- Y2CN3Br (Cmmm, orthorhombic): PBE Voigt–Reuss–Hill shear modulus 29.02 GPa, E_VRH 78.12 GPa
- Zn7HgSe7S (Pm, monoclinic): Stillinger-Weber (force field) Voigt–Reuss–Hill shear modulus 28.74 GPa, E_VRH 75.71 GPa, ω_max(Γ) of the simulation cell 425.2 cm⁻¹, formation energy referenced to the Pm phases of HgZn7S8 and HgZn7Se8 3.054 meV atom⁻¹
- Co4Fe (C2/m, monoclinic): MEAM (force field) Voigt–Reuss–Hill shear modulus 76.22 GPa, E_VRH 203.4 GPa, Poisson's ratio (Hill) 0.334, polycrystalline longitudinal sound velocity 5.968 km/s, transverse sound velocity vt of the polycrystalline aggregate 2.977 km/s, Debye characteristic temperature from elastic data 443.7 K
- InGa2Al3Sb6 (C2): PET-OMat-S+D3(BJ) (machine-learned potential) Voigt–Reuss–Hill shear modulus 26.37 GPa, E_VRH 67.45 GPa, ω_max(Γ) of the simulation cell 321.5 cm⁻¹, formation energy referenced to the P-4m2 phases of GaAlSb2 and InAlSb2 1.171 meV atom⁻¹, Poisson's ratio (Hill) 0.279, hardness (Vickers, empirical estimate) 3.982 GPa